Computed values

| crystal | symmetry | functional | remark | result |
|---|---|---|---|---|
| hexagonal HfFe₆P₄ | P6̄m2, no. 187 | r2SCAN | - | average partial charge on hafnium by Bader partitioning 1.79 e; average partial charge on iron by Bader partitioning 0.31 e; average partial charge on phosphorus by Bader partitioning -0.91 e |
| tetragonal LaNi₂SnSb | P4/nmm, no. 129 | r2SCAN | - | position of the reflectivity dip 420 nm; reflectivity at the bottom of the spectral dip 38 % |
| triclinic C₄H₈Cl₃MoO₂ | P1̄, no. 2 | r2SCAN+rVV10 | - | shear modulus 7.6 GPa; elastic modulus 19.3 GPa; negative ratio of transverse to axial strain 0.26; ρ_calc 2.28 g/cm³; bulk modulus (K) 13.3 GPa; universal elastic anisotropy index 1.3 |
| CsCaScBr6 | P312 | r2SCAN+rVV10 | - | CBM effective mass 27.00 m_0 |
| orthorhombic V₁₃Ga₃ | Amm2, no. 38 | r2SCAN | - | mean Bader basin volume V_Bader of V 12.9 Å3; mean Bader basin volume V_Bader of Ga 17.5 Å3 |
| monoclinic Ba₂Ca₃Pd₂ | C2/m, no. 12 | r2SCAN | metallic, and in good metals electrons carry most of the heat | B/G 1.93; longitudinal speed of sound 2.89 km s⁻¹; shear sound velocity 1.60 km s⁻¹; average speed of sound 1.78 km s⁻¹; TD 162 K; minimum phonon thermal conductivity 0.32 W/mK |
| trigonal CsIn₃Cl₈ | P3̄m1, no. 164 | r2SCAN+rVV10 | - | calculated band-gap energy 2.89 eV |
| monoclinic La₂RhPt | P2₁/m, no. 11 | r2SCAN | metallic, and in good metals electrons carry most of the heat | B/G 4.03; longitudinal speed of sound 3.39 km s⁻¹; shear sound velocity 1.46 km s⁻¹; average speed of sound 1.65 km s⁻¹; TD 169 K; minimum phonon thermal conductivity 0.42 W/mK |
| monoclinic Ba₂Pd₆AlGe | C2/m, no. 12 | r2SCAN | - | CIE 1976 lightness 77; a* coordinate in CIELAB color space -1; colour coordinate b* -3; C* 3 |
| cubic Nb₃Cu₂N | P4₁32, no. 213 | r2SCAN | - | shear modulus 105 GPa; elastic modulus 270 GPa; negative ratio of transverse to axial strain 0.29; ρ_calc 8.53 g/cm³; bulk modulus (K) 215 GPa; universal elastic anisotropy index 0.07 |
| tetragonal CaHf₄Rh₅ | P4/mmm, no. 123 | r2SCAN | - | electric field gradient (EFG) Vzz at calcium nuclei -3.57 ×10²¹ V/m²; (Vxx − Vyy)/Vzz at the Ca site 0.00; Ca NQCC (absolute value) 3.52 MHz; highest nuclear quadrupole resonance frequency of calcium 0.755 MHz |
| Ta4Nb5Au | P4/mmm | r2SCAN | - | DOS(EF) 1.06 per eV per atom |